DFT-HSE06 predicts that substitutional Ge on the Si site in low quartz (SiO₂) (charge -1, spin 1/2, about C1 symmetry, nucleus: Si with 4 O at 1.60 to 1.64 Å, 2.97 Å from the atom with the most spin) (remark: a lower, rearranged state exists; the isotropic part lacks core polarization) has a principal ²⁹Si hyperfine value (smallest in size) of 9.72 MHz, a principal ²⁹Si hyperfine value (middle in size) of 11.0 MHz and a principal ²⁹Si hyperfine value (largest in size) of 11.7 MHz.
r2SCAN on r2SCAN+rVV10 geometries predicts that an O atom (in C9H17N2O3Zr; bonded to 2 O) of the adsorbed product of the step O-Zr(C5H5)(NMe2)2* + O3 → O-Zr(NMe2)2(C5H5O3)* (earlier: ZrCp(NMe2)3 binds at O-H and loses NMe2 as HNMe2) on hydroxylated monoclinic ZrO2(-111), with 4.5 bridging OH per nm² (coverage 0.75 per nm²) (remark: the product may have lower forms; less sure, as electrons probably drifted into a level that the hole pulls down) has a Bader charge of O (with the core hole, counting its charge) of 0.04 e and an adsorbate's gain of Bader electrons with the core hole (which overstates the charge transfer) of 0.16.